MgAu<sub>6</sub>Ge in P4/mmm, no. 123, substitutional Sn impurity at the Ge site (SnGe), 1 in 4; DFT (r2SCAN) (remark: doubtful: the k-mesh, or the interpolation on it, may be too coarse); cell length a: 4.086 Å; lattice parameter c: 8.505 Å